Q: What does DFT (r2SCAN) give for MnP-type FeAs (Pnma, orthorhombic)?
A: The density is 7.75 g/cm³, the energy above competing phases is -5 meV/atom, the cohesive energy is 3.87 eV/atom and the states at Fermi level is 0.07 per eV per atom.
Measurements on FeAs (Pnma) find a density of 7.83 g/cm³ (298 K).

Q: What does r²SCAN+rVV10 give for RbMnFeS3 (C2221, orthorhombic)?
A: The density is 3.39 g/cm³, the energy above competing phases is 32 meV/atom and the cohesive energy is 4.11 eV/atom.